{"formula": "InGaZnO4 (amorphous, low density, 4.75 g/cm³)", "case": "Zn atom (bonded to 4 O; 3.01 Å from the defect) at an O vacancy holding two H (charge 0; as two H on metals; the missing O was bonded to 1 In and 3 Zn; nearest metals Zn at 1.9 Å, In at 2.0 Å, Zn at 2.1 Å, Zn at 2.9 Å and Zn at 3.1 Å)", "xc": "LAK on r2SCAN geometries", "remark": "such values missed their lab check; a learned potential made the glass", "electric quadrupole interaction constant C_Q(⁶⁷Zn) [MHz]": 9.2}